DFT results

4H-SiC (P63mc), Al on Si's site next to F on C's site, in its lowest form at each charge; HSE06 (remark: not checked against measurements); variation in defect formation energy with Fermi level at the top of the valence band, charge state +2, isotropic volume change of -1.5%: 144 meV; variation in defect formation energy with Fermi level at the top of the valence band, charge state +2, isotropic volume change of +1.5%: -145 meV; formation energy at -2% (001) biaxial strain relative to the unstrained crystal, charge state +2, Fermi level at the valence band maximum: 431 meV; formation energy at +2% (001) biaxial strain relative to the unstrained crystal, charge state +2, Fermi level at the valence band maximum: -155 meV; ΔE$_{form}$ (-1% strain, uniaxial stress ∥ [100], q = +2, E$_F$ at VBM, most stable orientation): 169 meV; ΔE$_{form}$ (+1% strain, uniaxial stress ∥ [100], q = +2, E$_F$ at VBM, most stable orientation): -20 meV